{"formula": "Ge", "sg": "Fd-3m, #227", "case": "under a constant hydrostatic tension of 2 GPa, in tension along [111], other stresses relaxed, stress and strain counted from the hydrostatic state", "xc": "r2SCAN meta-GGA", "distance between the Ge-Ge neighbours that the load stretches most (at 12.5% tensile strain) [Å]": 2.756, "distance between the Ge-Ge neighbours that the load stretches most (at 15% tensile strain) [Å]": 2.826, "distance between the Ge-Ge neighbours that the load stretches most (at 16% tensile strain) [Å]": 2.859, "distance between the Ge-Ge neighbours that the load stretches most (at 17.5% tensile strain) [Å]": 2.910, "distance between the Ge-Ge neighbours that the load stretches most (at 20% tensile strain) [Å]": 3.038}